compound; symmetry; case; functional; remark; result
monoclinic HfO2; P21/c; Ti substituting for Hf neighboring Y substituting for Hf, charge 0, spin 1/2, about C1 symmetry, nucleus: Hf with 7 O at 2.01 to 2.28 Å, 2.16 Å from the atom with the most spin; DFT-HSE06; "a lower, rearranged state exists; the isotropic part lacks core polarization"; "principal ¹⁷⁷Hf hyperfine value (smallest in size) -12.0 MHz; principal ¹⁷⁷Hf hyperfine value (middle in size) -13.5 MHz; principal ¹⁷⁷Hf hyperfine value (largest in size) -14.1 MHz"
model 2 of the amorphous SiO2/amorphous InGaZnO4 heterostructure; -; "In atom (bonded to 5 O at 1.99 to 2.39 Å; 4.2 Å from the defect's centre; 1.2 Å into the amorphous InGaZnO4 from the interface) at N on O's site with added H (charge +6; 0.2 Å into the amorphous InGaZnO4 from the interface) in a stack"; PBEsol ΔSCF on HSE06 geometries; "atoms' shifts narrowly missed their lab check; one small model of the interface; includes a wider rearrangement of the stack; an unsure alignment; a final state kept from drawing electrons into an empty level"; "core-level In 3d binding-energy shift (relative to the same atom without the defect) 1.19 eV; initial-state part of the In 3d shift (relative to the same atom without the defect) 1.26 eV; final-state (screening) part of the In 3d shift (relative to the same atom without the defect) -0.07 eV"